Calculated properties

Mg monomer on Al(111)
functional: r2SCAN+rVV10
shortest interatomic distance to Al at the top of the lowest hopping barrier: 2.78 Å
adatom height at the transition state of the easiest hop, relative to the clean surface's outermost atom: 2.26 Å
magnitude of the adatom's Hirshfeld spin moment at the transition state of the lowest-barrier hop: 0.00 Bohr magnetons